Simulation summary

pristine monoclinic WO<sub>3</sub>(001) slab after adding 2.8 HCl per nm² as adsorbate, in-plane supercell area: 1.08 nm2 by r2SCAN+rVV10 -> mean QTAIM (Bader) atomic charge in the starting surface, surface W subsequently bonded to 1 added Cl 3.12 e, mean atoms-in-molecules (AIM) Bader charge after the modification for surface W having 1 added Cl in its coordination shell 3.10 e, mean W–O back-bond length before modification, for back bonds that stay intact, surface W bonded to 1 of the added Cl 1.903 angstrom, mean W–O back-bond length after modification, intact back bonds of surface W bonded to 1 added Cl 1.901 angstrom
outward migration of N at the FM Co(0001) surface, 2 N adatoms per cell (4.2 nm⁻²), the most weakly bound one resurfacing from its preferred site at most 2.15 Å deep to its preferred surface site while the rest remain adsorbed by RPBE + harmonic transition-state theory on rescaled rev-vdW-DF2 geometries and vibrations (remark: not checked against measurements; a lower route may have been missed) -> log₁₀[k(200 °C)/s⁻¹] 8.4, log₁₀[k(300 °C)/s⁻¹] 9.2, log₁₀[k(400 °C)/s⁻¹] 9.7
product complex for the gas-phase ligand-exchange reaction IrCl3 + AlH(CH3)2 → IrHCl2 + Al(CH3)2Cl, triplet by ωB97X-D3(BJ) -> d(Al–Cl) for the bond formed by the reaction 2.16 angstrom, Al-Cl Mayer bond order (bond formed by the reaction) 1.02
zinc-blende gallium arsenide, Zr<sub>Ga</sub> defect, charge 0, spin 1/2, about D2 symmetry, nucleus: Ga with 4 As at 2.44 to 2.46 Å, 4.05 Å from the atom with the most spin, mean of 4 alike by PBEsol on HSE06 geometries -> spin-up minus spin-down electron count in the atom's Voronoi cell 0.013 electrons
amorphous GaZnO_x (Ga/Zn = 2/1), O atom (bonded to 1 Ga and 2 Zn; 2.85 Å from the defect) at interstitial H (charge -1; as H on metal; nearest metals Zn at 1.7 Å, Zn at 1.7 Å, Ga at 2.5 Å, Ga at 3.1 Å and Ga at 3.3 Å) by HSE06 on r2SCAN geometries (remark: such values missed their lab check; a learned potential made the glass; usually not the lowest form at this charge; includes a lasting rearrangement of the glass) -> ¹⁷O quadrupole coupling constant (C_Q) 5.15 MHz
hafnium (Hf) [P6<sub>3</sub>/mmc], F<sub>i</sub> defect, P_HF = P_H<sub>2</sub> = 1 bar, solid solution only, compounds not considered by RPBE on rescaled r2SCAN geometries (remark: not checked against measurements) -> log₁₀ c<sub>eq</sub> (dissolved F atoms per host atom, T = 800 °C) -2.6
aqueous Si–N bond cleavage in Si(NH<sub>2</sub>)<sub>3</sub>-N(SiH<sub>3</sub>)<sub>2</sub> (Si3N4 cluster model) by H2O with the assistance of H<sub>2</sub>SO<sub>4</sub>, 3 extra explicit H2O, [preassociated etchant] = 1 M, associative mechanism by ωB97M-V/C-PCM//B3LYP-D4 (remark: this method missed its lab check) -> free energy of the Si–N bond-breaking transition state TS4 relative to the isolated reactants at 25 °C -39.6 kJ mol⁻¹
the reaction NiCp(NO)* → Ni(Cp)* + NO* on Al-terminated NiAl(100) by r2SCAN+rVV10//rev-vdW-DF2 (remark: the same calculation in rev-vdW-DF2 missed its lab check; it probably has a faster way to split; no saddle, as the path falls straight to the products) -> maximum energy along the proposed reaction path, relative to the gas-phase reactant -4.03 eV
adsorbed ClF<sub>3</sub> on clean InP(110), non-dissociative adsorption, θ = 0.68 nm⁻² by r2SCAN+rVV10 (remark: at best metastable, as a reacted form is lower in r2SCAN+rVV10) -> net atoms-in-molecules (Bader) charge on the adsorbate -0.77 e, adsorption-induced vacuum level shift 0.65 eV
(Sc, Mo)-codoped t-ZrO<sub>2</sub> (P42/nmc) with dopants on 12.5% and 6.25% of cation sites, respectively, stress-free, Zr<sub>26</sub>Sc<sub>4</sub>Mo<sub>2</sub>O<sub>64</sub> SQS supercell, one configuration by r²SCAN (remark: the same calculation in r2SCAN+rVV10 missed its lab check) -> energy difference from the polar Pca2_1 phase, E − E(Pca2_1) -3.5 meV per formula unit
unfunctionalized AlN(10-10), ordered monolayer of the carboxylic acid C5H10O2 (R-COOH → RCOO* + H*, R = butyl, H* on a surface anion), packing density 3.24 molecules/nm², 1 per supercell by rev-vdW-DF2 (remark: this kind of calculation missed its lab check; such changes were mostly too negative) -> vacuum level shift ΔE<sub>vac</sub> on coating, excluding band bending -1.50 eV
H-terminated diamond(100)-(2×1) with one H per dimer atom, etch step Cl2(g) → 2 Cl (near the surface, with no covalent bond to it), with none of the surface's bonds parted (the first reaction of Cl2 near the C-C dimer bond of (*C)2(*CH)CH), in-plane supercell area: 1.01 nm2 by r2SCAN+rVV10 (remark: its electronic state is in doubt) -> Bader charge on the reacting C atom in the transition state 0.00 e
perovskite-type SrTiO<sub>3</sub>/SrZrO<sub>3</sub> superlattice with (110) interfaces, repeat unit of 3 then 1 cation layers, unstressed, symmetry P21, pseudocubic cell with b ≥ a by LDA (remark: the same calculation in r2SCAN+rVV10 missed its lab check; the cell is polar, so this may be a frozen ferroelectric's response; omits the quantum motion that keeps real SrTiO3 non-polar) -> soft-mode wavenumber along a 87 1/cm, b-axis soft-mode frequency 131 1/cm, soft TO mode frequency for E ∥ c 138 1/cm, relative contribution of the soft mode to the lattice dielectric constant along a 0.13, fractional soft-mode contribution to ε<sub>ion</sub> along b 0.15, soft-mode dielectric strength normalised to the sum over all polar phonons (E ∥ c) 0.20
clean Ge(100)-p(2×2) with buckled dimers, N atom (in C6H18N3Sn; bonded to 2 C and Sn, and to Ge of the surface; one of 2 alike) of the adsorbed product of the step Sn(NMe2)4 → Sn(NMe2)3* + NMe2*, θ = 0.78 nm⁻² by PBEsol ΔSCF on r2SCAN+rVV10 geometries (remark: not checked against measurements; the product may have lower forms) -> N 1s BE shift vs. N bonded to 2 C and Sn in Sn(NMe2)4(g) 0.50 eV
polar Pca2₁ phase of HfO<sub>2</sub> with 12.5 cat.% Al and 6.25 cat.% W, zero stress, single Hf<sub>26</sub>Al<sub>4</sub>W<sub>2</sub>O<sub>64</sub> SQS, single domain, axis 1 ∥ long axis, axis 3 ∥ P (fluorite reference) by r2SCAN+rVV10 (remark: not checked against measurements) -> elastic stiffness constant C<sub>11</sub> 235 GPa, elastic stiffness constant C<sub>22</sub> 355 GPa, elastic stiffness constant C<sub>33</sub> 374 GPa, elastic stiffness constant C<sub>23</sub> 115 GPa, elastic stiffness constant C<sub>13</sub> 55 GPa, elastic stiffness constant C<sub>12</sub> 86 GPa
OH-terminated amorphous InGaZnO<sub>4</sub> (6.9 OH nm⁻²), band of the O-H stretch of hydrogen-bonded OH bonded to Ga and In (the higher in wavenumber of 2 such; one mode per cell) at the reacting site before the step O-SiH2(NEt2)* + H2O → O-SiH2(OH)* + HNEt2 (earlier: SiH2(NEt2)2 binds at O-H and loses NEt2 as HNEt2), slab model with a cell area of 1.2 nm² by r2SCAN+rVV10 (remark: one small patch, and a learned potential made the glass) -> mean length of the bonds involved in the stretch 0.981 angstrom, interatomic force constant along the bond axis, from the Cartesian Hessian 41.0 eV/Å², HB length (H...O) 1.84 angstrom